Calculated properties

amorphous InGaZnO_x (In/Ga/Zn molar ratio 1/3/2), nearest metal to an H on metal at interstitial H (charge -1) by DFT (r2SCAN) (remark: such values missed their lab check; a learned potential made the glass; some sites aren't minima in HSE06; some sites include a lasting rearrangement of the glass; most sites probably have a lower form) → size of the quadrupole coupling C_Q of ⁶⁷Zn (mean over 10 sites where that is Zn) 22.6 MHz, size of the quadrupole coupling C_Q of ⁶⁷Zn (lowest of 10 sites where that is Zn) 6.1 MHz, size of the quadrupole coupling C_Q of ⁶⁷Zn (highest of 10 sites where that is Zn) 34.7 MHz, scatter (1σ) of the size of the quadrupole coupling C_Q of ⁶⁷Zn (over 10 sites where that is Zn) 8.2 MHz
a-InGaZnO₄ (cooling rate 270 K/ps), Ga atom (bonded to 4 O; to 5 O without the defect; 2.21 Å from the defect) at an O vacancy (charge +2; the missing O was bonded to 1 In, 1 Ga and 2 Zn; nearest metals Ga at 2.2 Å, In at 2.4 Å, Zn at 2.7 Å, Zn at 2.9 Å and Ga at 3.3 Å) by HSE06 on r2SCAN geometries (remark: such values missed their lab check; a learned potential made the glass) → quadrupole coupling C_Q of ⁷¹Ga 17.6 MHz
F-for-O substitution in the amorphous Al₂O₃ layer of an Ru(0001)-electrode stack, 2.4 Å from the electrode's outer plane at interface 1, at a site bonded to 2 Al + 1 Ru, 10.5×10¹³ per cm² by DFT (PBEsol) (remark: one site in one model; not checked against measurements) → formation energy at the electrode's Fermi level (against F2 molecules and O2 molecules) 0.12 eV
In-Zn-O in the amorphous phase (In:Zn at. ratio 1:3), O atom (neighbours In at 2.08 Å (which has 5 O), Zn at 2.12 Å (5 O), Zn at 2.15 Å (4 O), In at 2.21 Å (5 O); 2.87 Å from the defect) at an O vacancy (charge +2; the missing O was bonded to 2 In and 2 Zn; nearest metals In at 1.6 Å, Zn at 2.8 Å, In at 2.8 Å, Zn at 3.2 Å and Zn at 3.2 Å), 1 eV broadening, energy scale calibrated to ZnO's measured peak by r2SCAN with half a core hole (remark: not checked against measurements; a learned potential made the glass; includes a lasting rearrangement of the glass) → peak cross-section of the O K-edge absorption (1st of 4 peaks) 0.81 Mb, peak cross-section of the O K-edge absorption (2nd of 4 peaks) 0.96 Mb, peak cross-section of the O K-edge absorption (3rd of 4 peaks) 0.93 Mb, peak cross-section of the O K-edge absorption (4th of 4 peaks) 0.45 Mb